formula & symmetry & functional & rigidity modulus [GPa] & Young's modulus [GPa] \\
\hline
Cu3Te2 & P4mm & r2SCAN & 25 & 66 \\